Simulation summary

crystal, space group, method, ε∞, lattice contribution to the permittivity ε_latt, refractive index n, birefringence, below-gap reflectance, αe [Å³ per formula unit]
NaCuF3, P21/c, r2SCAN and HSE06, 2.22, 4.06, 1.49, 0.029, 0.039, 4.02